| formula | space group | functional | calculated E_gap [eV] |
|---|---|---|---|
| CdK₂N₁₂ | P2 | r2SCAN | 3.54 |